Simulation summary

- GeC7 (P-43m): LAK (remark: doubtful: it includes the strain energy of another functional's geometry) ΔH_mix from the Fd-3m end members C and Ge 738.7 meV/atom
- zinc-blende GeC: DFT (PBE) ΔH_mix from the Fd-3m end members C and Ge 378.1 meV/atom
- Ge5C3 (P-43m): LAK (remark: doubtful: it includes the strain energy of another functional's geometry) ΔH_mix from the Fd-3m end members C and Ge 612.2 meV/atom